Simulation summary

compound; space group; theory; remark; energy of mixing from Hf2TaN3 and Zr2TaN3 in the Immm structure [meV/atom]
ordered Hf₀.₅Zr₁.₅TaN₃; C2; DFT (r2SCAN); doubtful: the cell and its end members may not have kept one structure; -3.116